{"compound": "As3Se2", "space_group": "R-3m", "system": "As-site Pb (PbAs) (3-fold site), on 1 of 21 sublattice sites", "method": "rVV10", "substitution energy [eV]": -0.62}
{"compound": "AlNb5", "space_group": "C2/m", "system": "Al-site Ga (GaAl), on 1 of 4 sublattice sites", "method": "r2SCAN+D3(BJ)+SOC", "substitution energy [eV]": -0.16}